Relaxed structures from a DFT study of an Al vacancy near the interface of pseudomorphic Al0.25Ga0.75N on GaN(0001)

They can include metastable forms and reference structures, such as a clean host or a free molecule. Learned potentials proposed many of the starting structures, and made any amorphous part.

A periodic cell (Al19Ga140N160, charge +4, net moment 1 μB), relaxed in r2SCAN:
319
Lattice="12.7344 0 0 0 11.0283 0 0 0 25.7721" pbc="T T T"
N 0.002 1.841 0.724
N 3.183 1.84 0.679
N 6.366 1.841 0.722
N 9.552 1.839 0.677
N 1.591 4.595 0.723
N 4.776 4.596 0.723
N 7.957 4.596 0.723
N 11.146 4.595 0.723
N 0.001 7.356 0.677
N 3.184 7.358 0.723
N 6.367 7.354 0.678
N 9.551 7.356 0.723
N 1.594 10.112 0.723
N 4.773 10.111 0.722
N 7.961 10.11 0.722
N 11.143 10.111 0.723
Ga 1.597 0.924 1.349
Ga 4.77 0.924 1.347
Ga 7.964 0.923 1.344
Ga 11.137 0.924 1.346
Ga 3.184 3.671 1.347
Ga 9.55 3.672 1.344
Ga 1.587 6.439 1.343
Ga 4.781 6.439 1.344
Ga 7.953 6.438 1.345
Ga 11.148 6.439 1.343
Ga 0.001 9.187 1.346
Ga 6.367 9.187 1.344
Ga 0 3.677 1.358
Ga 6.367 3.678 1.356
Ga 3.183 9.194 1.358
Ga 9.55 9.192 1.355
N 1.588 0.923 3.31
N 4.766 0.924 3.307
N 7.954 0.923 3.301
N 11.135 0.925 3.306
N 3.179 3.676 3.307
N 6.362 3.679 3.308
N 9.543 3.677 3.301
N 12.728 3.678 3.313
N 1.585 6.438 3.3
N 4.772 6.438 3.302
N 7.951 6.437 3.302
N 11.138 6.438 3.3
N 3.177 9.195 3.313
N 6.362 9.192 3.302
N 9.543 9.194 3.309
N 12.73 9.193 3.306
Ga 3.178 1.841 3.935
Ga 6.362 1.841 3.925
Ga 9.541 1.842 3.929
Ga 12.727 1.84 3.929
Ga 1.587 4.601 3.922
Ga 4.772 4.6 3.925
Ga 7.953 4.599 3.926
Ga 11.132 4.6 3.922
Ga 3.179 7.354 3.923
Ga 6.363 7.357 3.93
Ga 9.543 7.355 3.925
Ga 12.727 7.354 3.925
Ga 1.586 10.113 3.931
Ga 4.773 10.113 3.926
Ga 7.951 10.114 3.928
Ga 11.135 10.112 3.923
N 3.171 1.842 5.911
N 6.356 1.842 5.892
N 9.533 1.843 5.894
N 12.722 1.84 5.907
N 1.581 4.603 5.89
N 4.769 4.6 5.893
N 7.946 4.599 5.892
N 11.126 4.601 5.888
N 3.175 7.356 5.89
N 6.358 7.36 5.894
N 9.537 7.356 5.889
N 12.722 7.355 5.89
N 1.582 10.115 5.909
N 4.768 10.114 5.894
N 7.945 10.116 5.895
N 11.128 10.113 5.89
Ga 1.578 0.924 6.508
Ga 4.773 0.92 6.502
Ga 7.942 0.924 6.514
Ga 11.118 0.92 6.498
Ga 3.174 3.692 6.496
Ga 6.358 3.677 6.511
Ga 9.535 3.681 6.507
Ga 12.718 3.691 6.492
Ga 1.581 6.443 6.5
Ga 4.769 6.439 6.504
Ga 7.947 6.436 6.508
Ga 11.126 6.439 6.503
Ga 3.182 9.191 6.502
Ga 6.358 9.195 6.513
Ga 9.534 9.193 6.506
Ga 12.714 9.19 6.497
N 1.572 0.926 8.537
N 4.765 0.92 8.484
N 7.93 0.925 8.491
N 11.106 0.92 8.476
N 3.17 3.698 8.475
N 6.353 3.671 8.489
N 9.53 3.68 8.479
N 12.711 3.696 8.47
N 1.577 6.446 8.472
N 4.766 6.441 8.475
N 7.942 6.436 8.478
N 11.122 6.441 8.474
N 3.183 9.19 8.487
N 6.349 9.2 8.489
N 9.53 9.196 8.479
N 12.708 9.19 8.475
Ga 3.202 1.87 9.031
Ga 12.671 1.867 9.029
Ga 1.575 10.07 9.037
Ga 6.346 1.84 9.116
Ga 9.515 1.848 9.092
Ga 1.571 4.613 9.071
Ga 4.774 4.611 9.082
Ga 7.942 4.602 9.096
Ga 11.11 4.609 9.085
Ga 3.175 7.345 9.087
Ga 12.712 7.349 9.083
Ga 6.358 7.359 9.09
Ga 9.53 7.357 9.09
Ga 4.769 10.118 9.105
Ga 7.943 10.115 9.097
Ga 11.116 10.11 9.086
N 1.563 4.612 11.045
N 6.305 1.826 11.122
N 9.512 1.842 11.068
N 3.163 1.868 11.073
N 12.682 1.855 11.067
N 4.767 4.606 11.055
N 7.937 4.596 11.07
N 11.114 4.602 11.061
N 3.171 7.349 11.067
N 6.355 7.364 11.061
N 9.531 7.357 11.061
N 12.715 7.359 11.057
N 1.576 10.095 11.077
N 4.756 10.135 11.106
N 7.941 10.119 11.071
N 11.126 10.116 11.065
Ga 1.559 0.929 11.241
Ga 3.162 3.714 11.634
Ga 12.709 3.707 11.646
Ga 4.704 0.931 11.722
Ga 7.923 0.918 11.696
Ga 11.09 0.914 11.663
Ga 6.35 3.681 11.684
Ga 9.525 3.68 11.686
Ga 1.57 6.447 11.674
Ga 4.776 6.44 11.676
Ga 7.944 6.436 11.684
Ga 11.116 6.441 11.672
Ga 3.184 9.177 11.662
Ga 6.363 9.193 11.683
Ga 9.527 9.19 11.677
Ga 12.697 9.185 11.665
N 11.072 0.927 13.645
N 6.36 3.666 13.65
N 12.723 3.701 13.615
N 3.178 3.951 13.562
N 11.15 6.459 13.646
N 3.203 9.163 13.63
N 9.546 9.198 13.637
N 12.712 9.159 13.648
N 7.934 0.932 13.672
N 9.54 3.634 13.662
N 7.93 6.447 13.656
N 1.539 6.476 13.657
N 4.827 6.465 13.655
N 6.376 9.158 13.659
N 4.607 0.961 13.843
Al 9.482 1.842 14.266
Ga 1.545 4.633 14.285
Ga 4.829 4.625 14.286
Ga 7.961 4.604 14.286
Ga 11.085 4.64 14.28
Ga 3.201 7.284 14.279
Al 6.394 7.347 14.265
Al 12.692 7.324 14.262
Ga 9.534 7.361 14.282
Ga 4.801 9.982 14.339
Ga 7.964 10.108 14.294
Ga 11.116 10.102 14.297
Ga 6.386 1.877 14.352
Ga 12.402 2.028 14.366
Ga 1.599 9.748 14.378
N 3.392 1.238 14.476
N 3.357 1.431 15.734
N 12.732 7.351 16.15
N 9.582 1.835 16.152
N 0.028 1.876 16.204
N 1.564 4.577 16.227
N 4.837 4.573 16.233
N 7.944 4.571 16.237
N 11.191 4.569 16.225
N 6.397 7.339 16.156
N 3.195 7.373 16.231
N 9.563 7.383 16.233
N 1.632 10.051 16.231
N 8.011 10.088 16.242
N 11.123 10.089 16.237
N 6.431 1.88 16.272
N 4.785 10.031 16.254
Ga 1.576 0.875 16.781
Ga 4.936 0.841 16.868
Ga 8.023 0.907 16.883
Ga 11.123 0.896 16.882
Al 0.006 3.695 16.875
Al 6.407 3.677 16.884
Ga 9.563 3.666 16.864
Ga 3.204 3.974 16.943
Ga 7.98 6.424 16.867
Ga 11.144 6.43 16.866
Ga 1.572 6.482 16.87
Ga 4.825 6.475 16.872
Ga 6.43 9.146 16.883
Al 3.222 9.159 16.886
Al 9.56 9.175 16.86
Ga 12.7 9.158 16.888
N 1.666 0.947 18.704
N 0.015 3.673 18.732
N 6.386 3.677 18.749
N 3.2 9.182 18.741
N 9.569 9.188 18.736
N 4.76 0.936 18.767
N 8.017 0.933 18.814
N 11.135 0.937 18.802
N 3.2 3.641 18.787
N 9.568 3.634 18.801
N 1.571 6.448 18.8
N 4.823 6.45 18.804
N 7.942 6.449 18.806
N 11.191 6.449 18.802
N 6.388 9.147 18.812
N 0.017 9.152 18.806
Ga 0.024 1.844 19.418
Al 3.208 1.83 19.398
Ga 6.397 1.847 19.438
Al 9.571 1.841 19.437
Ga 7.978 4.594 19.442
Ga 11.154 4.592 19.437
Al 0.008 7.349 19.436
Al 6.39 7.348 19.439
Ga 3.198 7.351 19.446
Ga 9.565 7.358 19.437
Ga 1.618 10.104 19.418
Ga 4.79 10.094 19.437
Ga 7.989 10.101 19.444
Ga 11.145 10.101 19.443
Ga 1.574 4.598 19.452
Ga 4.828 4.599 19.456
N 3.195 1.838 21.269
N 9.567 1.838 21.306
N 6.377 7.349 21.308
N 0.013 7.352 21.305
N 0.022 1.872 21.351
N 6.378 1.873 21.369
N 1.572 4.575 21.373
N 4.817 4.575 21.377
N 7.94 4.574 21.376
N 11.189 4.575 21.371
N 3.194 7.389 21.375
N 9.563 7.389 21.374
N 1.637 10.099 21.352
N 4.755 10.093 21.366
N 8.005 10.088 21.378
N 11.122 10.09 21.374
Ga 1.615 0.925 21.991
Ga 4.778 0.924 21.991
Ga 7.981 0.921 21.997
Ga 11.151 0.923 21.994
Al 0.009 3.672 21.992
Ga 3.195 3.661 21.995
Al 6.382 3.674 21.997
Ga 9.563 3.667 22
Ga 1.594 6.44 22.003
Ga 4.794 6.44 22.004
Ga 7.965 6.436 22
Ga 11.16 6.437 21.998
Ga 0.013 9.184 21.993
Al 3.194 9.194 21.988
Ga 6.38 9.181 21.998
Al 9.562 9.188 21.998
N 1.635 0.941 23.93
N 4.744 0.941 23.931
N 8 0.94 23.937
N 11.118 0.941 23.934
N 3.189 3.634 23.933
N 9.558 3.637 23.939
N 0.007 3.674 23.871
N 6.373 3.676 23.875
N 1.564 6.452 23.94
N 4.815 6.453 23.941
N 7.93 6.454 23.94
N 11.184 6.453 23.938
N 0.009 9.152 23.933
N 3.188 9.192 23.869
N 6.371 9.152 23.938
N 9.559 9.191 23.877
Ga 6.373 1.843 24.549
Ga 1.593 4.591 24.55
Ga 11.154 4.593 24.55
Ga 1.603 10.109 24.549
Ga 4.776 10.108 24.548
Ga 7.969 10.108 24.549
Ga 11.146 10.108 24.549
Ga 0.008 1.843 24.55
Al 3.189 1.838 24.558
Al 9.558 1.839 24.556
Ga 4.785 4.592 24.55
Ga 7.961 4.594 24.55
Al 0.005 7.354 24.557
Ga 3.189 7.36 24.55
Al 6.373 7.353 24.558
Ga 9.557 7.358 24.551

A periodic cell (Al19Ga140N160, charge +2, net moment 1 μB), relaxed in r2SCAN:
319
Lattice="12.7344 0 0 0 11.0283 0 0 0 25.7721" pbc="T T T"
N 0.002 1.839 0.716
N 3.184 1.836 0.671
N 6.367 1.838 0.714
N 9.553 1.836 0.671
N 1.592 4.592 0.714
N 4.777 4.592 0.714
N 7.958 4.592 0.714
N 11.147 4.592 0.715
N 0.002 7.352 0.669
N 3.185 7.354 0.713
N 6.367 7.351 0.67
N 9.552 7.353 0.717
N 1.595 10.108 0.716
N 4.774 10.108 0.716
N 7.961 10.107 0.717
N 11.143 10.107 0.718
Ga 1.598 0.921 1.342
Ga 4.771 0.921 1.34
Ga 7.964 0.921 1.339
Ga 11.138 0.922 1.341
Ga 3.185 3.669 1.34
Ga 6.367 3.675 1.349
Ga 9.551 3.669 1.338
Ga 1.588 6.435 1.336
Ga 4.781 6.435 1.338
Ga 7.954 6.435 1.339
Ga 11.149 6.435 1.337
Ga 0.002 9.184 1.34
Ga 6.367 9.183 1.339
Ga 0.001 3.675 1.351
Ga 3.184 9.19 1.351
Ga 9.55 9.19 1.351
N 1.588 0.924 3.303
N 4.767 0.925 3.299
N 7.954 0.924 3.297
N 11.135 0.925 3.301
N 3.179 3.677 3.299
N 6.362 3.68 3.303
N 9.544 3.678 3.296
N 12.728 3.679 3.307
N 1.585 6.439 3.294
N 4.773 6.439 3.296
N 7.951 6.438 3.297
N 11.139 6.439 3.295
N 3.178 9.196 3.306
N 6.362 9.193 3.297
N 9.544 9.195 3.306
N 12.73 9.194 3.3
Ga 3.178 1.843 3.934
Ga 6.362 1.842 3.928
Ga 9.541 1.843 3.931
Ga 12.728 1.841 3.931
Ga 1.587 4.602 3.923
Ga 4.772 4.601 3.926
Ga 7.953 4.6 3.928
Ga 11.133 4.601 3.924
Ga 3.179 7.356 3.925
Ga 6.362 7.359 3.932
Ga 9.544 7.356 3.927
Ga 12.728 7.356 3.927
Ga 1.587 10.114 3.932
Ga 4.772 10.114 3.928
Ga 7.951 10.116 3.931
Ga 11.136 10.114 3.926
N 3.171 1.847 5.902
N 6.355 1.847 5.889
N 9.532 1.847 5.893
N 12.722 1.845 5.902
N 1.581 4.608 5.884
N 4.769 4.605 5.887
N 7.945 4.604 5.89
N 11.126 4.606 5.885
N 3.175 7.363 5.887
N 6.358 7.366 5.892
N 9.538 7.362 5.888
N 12.722 7.361 5.887
N 1.583 10.12 5.904
N 4.767 10.12 5.891
N 7.945 10.122 5.895
N 11.129 10.118 5.889
Ga 1.581 0.931 6.519
Ga 4.77 0.927 6.514
Ga 7.94 0.93 6.526
Ga 11.119 0.926 6.508
Ga 3.175 3.696 6.506
Ga 6.356 3.682 6.522
Ga 9.535 3.687 6.516
Ga 12.72 3.695 6.502
Ga 1.582 6.447 6.51
Ga 4.768 6.444 6.514
Ga 7.946 6.442 6.517
Ga 11.127 6.444 6.512
Ga 3.182 9.197 6.514
Ga 6.355 9.202 6.525
Ga 9.534 9.199 6.516
Ga 12.717 9.197 6.506
N 1.575 0.937 8.525
N 4.761 0.932 8.483
N 7.926 0.935 8.496
N 11.107 0.93 8.479
N 3.17 3.706 8.468
N 6.351 3.678 8.489
N 9.53 3.689 8.48
N 12.712 3.703 8.47
N 7.941 6.446 8.479
N 1.578 6.454 8.471
N 4.765 6.45 8.473
N 11.123 6.45 8.475
N 3.183 9.202 8.491
N 6.345 9.212 8.493
N 9.53 9.206 8.482
N 12.711 9.201 8.476
Ga 12.677 1.874 9.047
Ga 6.338 1.849 9.14
Ga 3.202 1.885 9.068
Ga 9.514 1.857 9.108
Ga 1.577 4.62 9.096
Ga 4.768 4.618 9.107
Ga 7.939 4.61 9.11
Ga 11.113 4.617 9.099
Ga 3.176 7.354 9.105
Ga 6.353 7.369 9.107
Ga 9.53 7.365 9.104
Ga 12.717 7.359 9.099
Ga 1.577 10.088 9.058
Ga 4.766 10.136 9.133
Ga 7.94 10.125 9.116
Ga 11.118 10.119 9.102
N 1.563 4.623 11.044
N 6.295 1.835 11.132
N 3.163 1.891 11.073
N 9.509 1.853 11.075
N 12.683 1.863 11.069
N 4.767 4.618 11.051
N 7.938 4.609 11.073
N 11.113 4.614 11.065
N 3.171 7.362 11.068
N 6.354 7.381 11.064
N 9.532 7.369 11.067
N 12.717 7.376 11.062
N 1.577 10.114 11.082
N 7.939 10.132 11.08
N 11.127 10.127 11.072
N 4.754 10.16 11.121
Ga 1.57 0.952 11.284
Ga 7.912 0.934 11.719
Ga 11.09 0.928 11.682
Ga 6.34 3.697 11.703
Ga 9.524 3.695 11.702
Ga 12.717 3.722 11.663
Ga 4.774 6.445 11.704
Ga 1.574 6.45 11.703
Ga 7.939 6.45 11.7
Ga 11.122 6.456 11.688
Ga 3.188 9.186 11.685
Ga 6.355 9.208 11.712
Ga 9.526 9.203 11.694
Ga 12.704 9.199 11.69
Ga 4.681 0.96 11.793
Ga 3.163 3.745 11.753
N 12.72 3.714 13.617
N 3.181 3.856 13.612
N 3.207 9.171 13.637
N 9.548 9.214 13.647
N 11.073 0.945 13.656
N 7.918 0.952 13.686
N 6.361 3.689 13.65
N 9.54 3.651 13.669
N 1.529 6.5 13.662
N 4.841 6.495 13.659
N 7.931 6.465 13.664
N 11.157 6.48 13.655
N 6.372 9.178 13.676
N 12.73 9.195 13.665
N 4.578 0.96 13.906
Al 9.474 1.857 14.276
Ga 1.62 4.611 14.261
Ga 4.759 4.612 14.257
Ga 7.945 4.614 14.29
Ga 11.101 4.65 14.283
Ga 3.201 7.287 14.277
Al 12.712 7.345 14.276
Al 6.383 7.365 14.278
Ga 9.536 7.372 14.289
Ga 4.785 10.044 14.348
Ga 7.954 10.125 14.305
Ga 11.124 10.118 14.307
Ga 6.324 1.897 14.354
Ga 12.426 2.04 14.375
Ga 1.633 9.823 14.388
N 3.3 1.275 14.54
N 3.316 1.649 15.928
N 9.58 1.83 16.161
N 0.036 1.859 16.214
N 1.578 4.553 16.218
N 4.844 4.565 16.221
N 7.95 4.569 16.242
N 11.194 4.566 16.23
N 0.01 7.342 16.163
N 6.391 7.333 16.169
N 3.198 7.364 16.232
N 9.566 7.381 16.241
N 11.126 10.083 16.247
N 6.411 1.868 16.281
N 1.64 10.048 16.252
N 4.779 10.03 16.275
N 8.009 10.084 16.253
Ga 3.226 3.659 16.732
Ga 1.643 0.888 16.788
Ga 1.602 6.418 16.848
Ga 4.873 0.85 16.869
Ga 8.003 0.909 16.875
Ga 11.136 0.896 16.877
Al 0.027 3.69 16.854
Al 6.394 3.676 16.861
Ga 9.566 3.665 16.859
Ga 4.805 6.418 16.851
Ga 7.972 6.422 16.86
Ga 11.156 6.428 16.86
Al 3.225 9.143 16.883
Ga 6.41 9.143 16.879
Al 9.56 9.175 16.86
Ga 12.72 9.152 16.883
N 1.658 0.926 18.732
N 3.205 3.588 18.709
N 0.014 3.658 18.723
N 6.39 3.664 18.74
N 3.2 9.168 18.748
N 9.57 9.178 18.741
N 4.765 0.915 18.792
N 8.018 0.923 18.815
N 11.134 0.926 18.805
N 9.57 3.625 18.803
N 1.575 6.43 18.794
N 4.822 6.433 18.799
N 7.945 6.439 18.808
N 11.192 6.438 18.803
N 0.017 9.137 18.811
N 6.39 9.133 18.819
Ga 0.029 1.831 19.405
Al 3.208 1.819 19.392
Ga 6.392 1.836 19.422
Al 9.571 1.83 19.426
Ga 1.616 4.562 19.387
Ga 4.792 4.566 19.392
Ga 7.972 4.582 19.425
Ga 11.164 4.579 19.421
Al 0.018 7.33 19.42
Ga 3.199 7.331 19.425
Al 6.383 7.33 19.424
Ga 9.566 7.345 19.426
Ga 1.618 10.094 19.411
Ga 4.791 10.081 19.429
Ga 7.985 10.091 19.433
Ga 11.15 10.09 19.432
N 3.196 1.825 21.273
N 9.568 1.828 21.303
N 1.579 4.558 21.34
N 4.813 4.559 21.347
N 0.015 7.34 21.299
N 6.378 7.337 21.303
N 0.021 1.861 21.35
N 6.38 1.863 21.366
N 7.94 4.565 21.371
N 11.191 4.565 21.366
N 3.195 7.377 21.368
N 9.565 7.379 21.372
N 1.638 10.085 21.356
N 4.755 10.079 21.37
N 8.005 10.079 21.377
N 11.123 10.08 21.373
Ga 1.615 0.914 21.978
Ga 4.78 0.913 21.977
Ga 7.979 0.913 21.985
Ga 11.153 0.914 21.981
Al 0.018 3.664 21.968
Ga 3.196 3.653 21.973
Al 6.376 3.666 21.974
Ga 9.565 3.659 21.984
Ga 1.598 6.419 21.975
Ga 4.792 6.42 21.977
Ga 7.965 6.426 21.985
Ga 11.162 6.426 21.983
Ga 0.015 9.171 21.98
Al 3.194 9.179 21.977
Ga 6.38 9.168 21.985
Al 9.563 9.179 21.987
N 1.635 0.933 23.926
N 4.746 0.933 23.927
N 8.001 0.934 23.933
N 11.118 0.934 23.93
N 3.19 3.627 23.923
N 9.559 3.63 23.933
N 0.01 3.668 23.858
N 6.372 3.67 23.863
N 1.564 6.442 23.925
N 4.816 6.444 23.927
N 7.931 6.447 23.933
N 11.185 6.446 23.932
N 0.009 9.144 23.929
N 6.373 9.143 23.933
N 3.189 9.183 23.865
N 9.559 9.184 23.873
Ga 0.009 1.838 24.537
Al 3.19 1.832 24.546
Ga 6.373 1.838 24.536
Al 9.558 1.833 24.547
Ga 1.595 4.584 24.535
Ga 4.785 4.585 24.536
Ga 7.96 4.587 24.536
Ga 11.156 4.586 24.536
Al 0.008 7.346 24.544
Ga 3.19 7.349 24.534
Al 6.372 7.345 24.546
Ga 9.558 7.35 24.54
Ga 1.603 10.101 24.538
Ga 4.777 10.101 24.537
Ga 7.969 10.101 24.539
Ga 11.147 10.102 24.539

A periodic cell (Al19Ga140N160, charge +4, net moment 1 μB), relaxed in r2SCAN:
319
Lattice="12.7344 0 0 0 11.0283 0 0 0 25.7721" pbc="T T T"
N 0.004 1.837 0.723
N 3.187 1.836 0.679
N 6.368 1.837 0.722
N 9.553 1.834 0.677
N 1.595 4.59 0.724
N 4.778 4.59 0.724
N 7.958 4.59 0.722
N 11.148 4.59 0.722
N 0.005 7.348 0.677
N 6.368 7.349 0.678
N 3.187 7.35 0.723
N 9.553 7.351 0.723
N 1.597 10.107 0.723
N 4.777 10.107 0.723
N 7.963 10.105 0.722
N 11.144 10.105 0.723
Ga 1.6 0.919 1.347
Ga 4.772 0.92 1.347
Ga 7.966 0.919 1.344
Ga 11.139 0.919 1.343
Ga 3.187 3.667 1.35
Ga 9.552 3.667 1.343
Ga 1.59 6.433 1.346
Ga 4.783 6.433 1.347
Ga 7.955 6.433 1.344
Ga 11.15 6.434 1.343
Ga 0.002 9.181 1.344
Ga 6.37 9.181 1.345
Ga 0.003 3.674 1.357
Ga 6.369 3.673 1.359
Ga 3.186 9.188 1.355
Ga 9.552 9.188 1.356
N 1.594 0.922 3.307
N 4.771 0.922 3.307
N 7.958 0.921 3.302
N 11.137 0.922 3.3
N 0 3.679 3.312
N 3.183 3.675 3.311
N 6.364 3.678 3.314
N 9.547 3.675 3.3
N 1.589 6.435 3.306
N 4.776 6.434 3.308
N 7.955 6.436 3.302
N 11.142 6.436 3.3
N 3.183 9.192 3.309
N 6.365 9.19 3.302
N 9.547 9.192 3.309
N 12.733 9.19 3.301
Ga 3.182 1.84 3.935
Ga 6.367 1.838 3.926
Ga 9.547 1.84 3.928
Ga 12.73 1.838 3.922
Ga 1.591 4.598 3.929
Ga 4.774 4.598 3.933
Ga 7.959 4.599 3.925
Ga 11.137 4.599 3.921
Ga 3.183 7.355 3.925
Ga 6.368 7.356 3.931
Ga 9.548 7.354 3.925
Ga 12.73 7.354 3.926
Ga 1.589 10.109 3.925
Ga 4.776 10.11 3.926
Ga 7.955 10.112 3.929
Ga 11.14 10.111 3.923
N 3.178 1.845 5.911
N 6.362 1.842 5.894
N 9.541 1.843 5.892
N 12.725 1.841 5.889
N 1.589 4.602 5.906
N 4.77 4.601 5.911
N 7.953 4.603 5.892
N 11.133 4.602 5.886
N 3.18 7.362 5.894
N 6.364 7.363 5.897
N 9.544 7.358 5.889
N 12.726 7.358 5.889
N 1.587 10.111 5.892
N 4.772 10.115 5.893
N 7.951 10.116 5.896
N 11.135 10.114 5.887
Ga 1.576 0.918 6.495
Ga 4.778 0.92 6.502
Ga 7.953 0.923 6.512
Ga 11.13 0.921 6.501
Ga 3.178 3.683 6.509
Ga 6.371 3.677 6.503
Ga 9.544 3.682 6.504
Ga 12.718 3.68 6.491
Ga 4.773 6.45 6.502
Ga 7.955 6.441 6.508
Ga 11.133 6.44 6.503
Ga 1.585 6.451 6.497
Ga 3.182 9.201 6.51
Ga 6.362 9.2 6.516
Ga 9.543 9.195 6.506
Ga 12.723 9.196 6.502
N 1.569 0.918 8.474
N 4.773 0.924 8.484
N 7.942 0.929 8.488
N 11.124 0.925 8.47
N 3.175 3.687 8.537
N 6.37 3.677 8.488
N 9.54 3.684 8.475
N 12.712 3.684 8.469
N 7.949 6.445 8.48
N 11.131 6.442 8.474
N 1.583 6.46 8.475
N 4.772 6.457 8.482
N 3.184 9.206 8.491
N 6.353 9.209 8.493
N 9.539 9.2 8.478
N 12.719 9.199 8.472
Ga 3.168 1.804 9.031
Ga 1.542 4.631 9.028
Ga 4.806 4.629 9.039
Ga 6.359 1.84 9.105
Ga 9.538 1.847 9.086
Ga 12.707 1.843 9.07
Ga 7.963 4.612 9.089
Ga 11.12 4.61 9.083
Ga 3.178 7.37 9.091
Ga 6.37 7.374 9.095
Ga 9.543 7.364 9.091
Ga 12.713 7.368 9.084
Ga 1.575 10.103 9.081
Ga 4.771 10.125 9.117
Ga 7.953 10.119 9.097
Ga 11.129 10.118 9.088
N 12.706 1.849 11.043
N 3.151 1.837 11.071
N 6.335 1.844 11.106
N 9.53 1.849 11.058
N 1.558 4.625 11.065
N 4.783 4.62 11.08
N 7.953 4.615 11.066
N 11.127 4.608 11.059
N 3.18 7.369 11.074
N 6.359 7.379 11.071
N 9.544 7.362 11.064
N 12.722 7.361 11.057
N 1.58 10.108 11.054
N 7.947 10.122 11.071
N 11.133 10.12 11.061
N 4.761 10.165 11.124
Ga 3.166 3.695 11.242
Ga 1.549 0.918 11.633
Ga 12.701 3.675 11.644
Ga 7.953 0.922 11.682
Ga 11.116 0.923 11.675
Ga 4.732 0.974 11.723
Ga 6.384 3.686 11.664
Ga 9.541 3.682 11.671
Ga 11.13 6.444 11.68
Ga 1.579 6.471 11.662
Ga 4.775 6.471 11.672
Ga 7.956 6.455 11.684
Ga 3.172 9.212 11.685
Ga 6.361 9.219 11.697
Ga 9.542 9.199 11.677
Ga 12.715 9.198 11.675
N 1.361 0.786 13.559
N 9.551 3.634 13.648
N 6.402 3.677 13.63
N 12.72 3.662 13.614
N 1.566 6.473 13.648
N 9.544 9.195 13.636
N 7.986 0.935 13.658
N 11.087 0.935 13.651
N 11.171 6.446 13.657
N 4.811 6.479 13.655
N 7.926 6.468 13.66
N 12.716 9.15 13.652
N 3.187 9.195 13.653
N 6.35 9.204 13.673
N 4.655 1.039 13.843
Al 9.551 1.838 14.264
Ga 12.676 1.843 14.283
Ga 6.485 1.884 14.34
Ga 8.025 4.63 14.285
Ga 11.092 4.606 14.279
Ga 3.188 7.361 14.303
Al 6.403 7.41 14.27
Ga 9.555 7.367 14.281
Al 12.697 7.38 14.261
Ga 1.58 10.05 14.286
Ga 7.971 10.113 14.293
Ga 11.129 10.111 14.273
Ga 1.278 4.768 14.365
Ga 5.103 4.777 14.383
Ga 4.758 10.071 14.352
N 3.802 1.951 14.476
N 3.625 1.89 15.735
N 0.017 7.322 16.149
N 9.571 1.836 16.154
N 0.011 1.867 16.226
N 1.578 4.551 16.207
N 4.849 4.588 16.234
N 7.951 4.572 16.23
N 11.197 4.56 16.225
N 6.387 7.338 16.155
N 3.195 7.376 16.242
N 9.569 7.376 16.233
N 1.641 10.061 16.232
N 8.01 10.081 16.242
N 11.128 10.08 16.232
N 6.438 1.872 16.255
N 4.772 10.035 16.273
Ga 3.22 3.712 16.785
Ga 1.348 0.749 16.944
Ga 4.926 0.822 16.869
Ga 8.026 0.895 16.883
Ga 11.102 0.897 16.867
Al 6.426 3.664 16.888
Ga 9.569 3.659 16.869
Al 12.727 3.654 16.875
Ga 7.979 6.429 16.866
Ga 11.151 6.418 16.863
Ga 1.602 6.457 16.884
Ga 4.806 6.475 16.891
Ga 6.419 9.147 16.884
Ga 12.708 9.129 16.867
Al 3.202 9.168 16.886
Al 9.566 9.171 16.856
N 3.2 3.596 18.707
N 0.014 3.662 18.733
N 6.386 3.664 18.743
N 3.195 9.169 18.749
N 9.567 9.178 18.733
N 1.636 0.918 18.787
N 4.756 0.922 18.768
N 8.011 0.923 18.812
N 11.126 0.925 18.801
N 9.567 3.626 18.803
N 1.575 6.428 18.803
N 4.822 6.436 18.81
N 7.94 6.44 18.803
N 11.19 6.438 18.799
N 0.015 9.133 18.8
N 6.385 9.135 18.814
Al 3.206 1.819 19.4
Ga 6.392 1.834 19.438
Al 9.565 1.829 19.437
Ga 1.601 4.567 19.419
Ga 4.8 4.571 19.42
Ga 7.976 4.587 19.442
Ga 11.156 4.586 19.438
Al 0.007 7.331 19.433
Ga 3.198 7.338 19.45
Al 6.389 7.336 19.441
Ga 9.565 7.349 19.434
Ga 4.786 10.079 19.44
Ga 7.986 10.088 19.443
Ga 11.145 10.088 19.439
Ga 12.726 1.847 19.453
Ga 1.614 10.059 19.456
N 3.194 1.827 21.27
N 9.564 1.828 21.307
N 0.013 7.339 21.303
N 6.377 7.338 21.309
N 0.013 1.864 21.373
N 6.375 1.862 21.367
N 1.578 4.558 21.352
N 4.811 4.559 21.354
N 7.937 4.565 21.375
N 11.189 4.565 21.372
N 3.194 7.377 21.377
N 9.562 7.379 21.372
N 1.635 10.08 21.377
N 4.752 10.081 21.37
N 8.003 10.079 21.377
N 11.122 10.079 21.373
Ga 1.614 0.915 21.995
Ga 4.777 0.913 21.992
Ga 7.977 0.911 21.998
Ga 11.143 0.909 22.002
Al 0.012 3.668 21.992
Ga 3.195 3.651 21.992
Al 6.376 3.665 21.989
Ga 9.562 3.657 22
Ga 1.595 6.422 21.995
Ga 4.793 6.422 21.996
Ga 7.964 6.427 22
Ga 11.159 6.427 21.998
Ga 0.007 9.168 22.002
Al 3.196 9.178 21.999
Ga 6.379 9.17 21.999
Al 9.561 9.178 21.996
N 1.636 0.933 23.933
N 4.745 0.933 23.932
N 7.999 0.933 23.937
N 11.116 0.932 23.939
N 3.19 3.626 23.931
N 9.558 3.63 23.939
N 0.009 3.669 23.871
N 6.371 3.669 23.869
N 1.564 6.442 23.935
N 4.816 6.442 23.936
N 7.931 6.446 23.939
N 11.184 6.446 23.938
N 0.008 9.142 23.939
N 6.372 9.143 23.938
N 3.191 9.182 23.876
N 9.558 9.183 23.876
Ga 0.008 1.837 24.549
Ga 6.372 1.837 24.548
Ga 7.96 4.586 24.549
Ga 11.154 4.586 24.549
Ga 3.19 7.348 24.55
Ga 7.97 10.1 24.549
Al 3.191 1.831 24.559
Al 9.556 1.832 24.557
Ga 1.596 4.584 24.551
Ga 4.786 4.584 24.551
Al 0.007 7.343 24.557
Al 6.373 7.345 24.557
Ga 9.557 7.35 24.55
Ga 1.603 10.1 24.55
Ga 4.778 10.101 24.55
Ga 11.144 10.099 24.552
